Computed values

1. LiAlSe2 in I-42d, (110) surface, 4.1 Å film: HSE06 E_vac − E_CBM 2.80 eV
2. Ba2AuN(11-20) surface in R3m, #160, 7.9 Å slab: BEEF-vdW E_vac − E_CBM 2.26 eV
3. PtS2 in R-3m, sheet, 3 layers: r2SCAN+D3(BJ) E_vac − E_CBM 4.81 eV
4. ScTeI in Pmmn, #59, freestanding sheet, 3-layer stack: r2SCAN+D3(BJ) E_vac − E_CBM 4.48 eV
5. Pb3SnSe3Te(110) surface in P4mm, #99, 12.6 Å slab: HISS E_vac − E_CBM 3.39 eV
6. AuInTe2, freestanding sheet: r2SCAN E_vac − E_CBM 3.86 eV
7. NaICl2(10-10) surface in P63/mmc, #194, 15.2 Å slab: MS0 E_vac − E_CBM 4.42 eV
8. chalcopyrite silver indium diselenide(110) surface, 6.4 Å slab: LDA E_vac − E_CBM 4.59 eV
9. γ-palladium dichloride, freestanding sheet, 1L: rVV10 E_vac − E_CBM 5.69 eV
10. Rb4KF5 in I4/mmm, (100) surface, 3.9 Å film: PBEsol E_vac − E_CBM 0.89 eV
11. AlTiTaO6(100) surface in P42nm, #102, 9.2 Å slab: AM05 E_vac − E_CBM 5.14 eV
12. GaAlAsSb(010) surface in Pmm2, #25, 18.8 Å slab: r2SCAN E_vac − E_CBM 4.06 eV
13. Hg2Zn3S5 in Imm2, (100) surface, 3.9 Å film: r2SCAN+rVV10 E_vac − E_CBM 3.82 eV
14. RbNbS3(110) surface in Cmc21, #36, 12.2 Å slab: HSE06 E_vac − E_CBM 4.14 eV
15. K2CdSbH(010) surface in P21/m, #11, 9.6 Å slab: mBEEF E_vac − E_CBM 1.99 eV
16. disodium peroxide(010) surface in Immm, #71, 4.8 Å slab: r2SCAN E_vac − E_CBM 1.67 eV
17. Ga4Al2AsSb5(100) surface in C2, #5, 6.4 Å slab: HSE06 E_vac − E_CBM 4.56 eV
18. RbBa2TaO5(100) surface in Immm, #71, 8.1 Å slab: PBEsol E_vac − E_CBM 1.03 eV
19. chalcopyrite zinc tin nitride(110) surface in I-42d, #122, 6.7 Å slab: HSE06 E_vac − E_CBM 4.50 eV
20. BaSr2CrF8(110) surface in P-1, #2, 3.5 Å slab: PBEsol+SOC E_vac − E_CBM 2.75 eV
21. lanthanum orthoantimonate(001) surface in C2/c, #15, 10.2 Å slab: r2SCAN E_vac − E_CBM 3.23 eV
22. monoclinic zinc diarsenide(001) surface, 7.8 Å slab: r2SCAN E_vac − E_CBM 3.82 eV
23. AgBr3(11-20) surface in R-3m, #166, 6.3 Å slab: HSE06 E_vac − E_CBM 5.06 eV
24. Rb2Na3Br5(010) surface in C2/m, #12, 8.9 Å slab: PBEsol E_vac − E_CBM 2.03 eV